DFT results

| formula | system | method | remark | ¹⁷O quadrupolar coupling constant C_Q [MHz] |
|---|---|---|---|---|
| a-InGaZnO4 cooled at a rate of 270 × 10¹² K/s | O atom (bonded to 1 In and 3 Ga; to 1 In and 2 Ga without the defect; 2.83 Å from the defect) at an O vacancy holding one H (charge +1; as H on metal; the missing O was bonded to 1 In and 2 Ga; nearest metals Ga at 1.8 Å, Ga at 2.0 Å, In at 2.5 Å, In at 3.2 Å and Zn at 3.2 Å) | HSE06 on r²SCAN geometries | such values missed their lab check; a learned potential made the glass; includes a lasting rearrangement of the glass; the sign means little, as η is near 1 | -4.11 |